Computed values

We ran r²SCAN+rVV10 on ZnSiF6 (R-3) and found that its ΔE<sub>f</sub> is -3.2 eV atom⁻¹.
When Mg<sub>16</sub>TiAl<sub>12</sub> (No. 217) is calculated with r2SCAN, the modulus of elasticity in shear is 17 GPa and the elastic modulus is 47 GPa.
When a (010)-oriented surface of beta-MoB (No. 63) is calculated with r2SCAN, the γ<sub>surf</sub> is 2.8 J/m².
When Ba<sub>3</sub>SrO<sub>4</sub> (No. 221) is calculated with HSE06, the theoretical smallest direct gap is 3.46 eV and the theoretical band gap with SOC is 3.36 eV.
When a (121)-oriented surface of HfVW (No. 74) is calculated with r2SCAN (remark: on (121), O next to Hf and V, H to Hf, V and W), the H<sub>2</sub>O dissociated-state energy with the fragments next to each other (r2SCAN meta-GGA) is -3.67 eV.
We ran r2SCAN on a (10-1)-oriented surface of NaTaN<sub>2</sub> (No. 13) and found that its γ<sub>surf</sub> is 0.9 J/m².
When Tl<sub>3</sub>InS<sub>2</sub> (No. 156) is calculated with r²SCAN+rVV10, the volumetric mass density is 7.73 g/cc, the energy above the convex hull of competing phases is 88 meV/atom, the atomisation energy per atom is 3.03 eV atom⁻¹ and the DOS at E<sub>F</sub> is 0.18 per eV per atom.
We ran r2SCAN on YbNi<sub>4</sub>P<sub>2</sub> (No. 136) and found that its ΔE<sub>f</sub> is -0.8 eV atom⁻¹.
When CdTe is calculated with r2SCAN, the theoretical band gap is 1.2 eV. Measurements on it find a band gap of 1.4 eV (p-type electrode).
When a (112)-oriented surface of Ca<sub>2</sub>LaGe<sub>4</sub> (No. 71) is calculated with r2SCAN, the work function φ is 3.6 eV.
When RbMg<sub>4</sub>As<sub>2</sub>P (No. 123) is calculated with evGW0 from r²SCAN, the minimum direct band gap (evGW0) is 2.57 eV.
We ran r2SCAN on the (151) surface of Sc2Pd5Ge3 (Cmc21) and found that its γ<sub>surf</sub> is 1.3 J/m².
When Sr<sub>3</sub>Ga<sub>2</sub>O<sub>6</sub> (No. 139) is calculated with a search for surface states (r²SCAN), the theoretical in-gap extent of unoccupied surface states below the bulk CBM is 0.00 eV, the theoretical energy by which filled surface states extend into the bandgap is 0.00 eV and the theoretical portion of the bandgap spanned by surface states is 0.00 eV.
When PrMgSi<sub>2</sub> (No. 141) is calculated with r2SCAN (remark: 4f moments left out), the magnetic moment per atom is 0.0 μB/atom.
We ran r2SCAN on the (10-17) surface of zeta-Ta4C3 (R-3m) and found that its γ<sub>surf</sub> is 2.2 J/m².
When GeAs<sub>4</sub>Te<sub>7</sub> (No. 164) is calculated with optB86b-vdW, the ΔE<sub>f</sub> is 0.0 eV atom⁻¹.